{"compound": "KBa₂Nb₂MoO₉", "space_group": "Cmcm", "method": "r²SCAN", "formation energy from the elements [eV/atom]": -2.89}
{"compound": "Li(CF₄)₃(PF₆)", "space_group": "P1̄", "method": "r2SCAN+rVV10", "formation energy from the elements [eV/atom]": -2.34}
{"compound": "GeSi", "space_group": "Pmma", "method": "r2SCAN+rVV10", "formation energy from the elements [eV/atom]": 0.01}
{"compound": "copper nickel sulfide Cu₂Ni₃S₄", "space_group": "P2₁/c", "system": "no spin", "method": "r2SCAN+rVV10", "formation energy from the elements [eV/atom]": -0.34}
{"compound": "lanthanum actinium copper oxide LaAcCu₂O₆", "space_group": "R32", "method": "r2SCAN+U", "formation energy from the elements [eV/atom]": -2.27}
{"compound": "Be₂B₂O₅", "space_group": "C2", "method": "r²SCAN", "formation energy from the elements [eV/atom]": -2.60}
{"compound": "gadolinium iridium silicide GdIrSi", "space_group": "P2₁3", "method": "r²SCAN", "formation energy from the elements [eV/atom]": -1.04}
{"compound": "barium iron tungsten nitride Ba₃FeWN₅", "space_group": "P1̄", "method": "r²SCAN", "formation energy from the elements [eV/atom]": -0.97}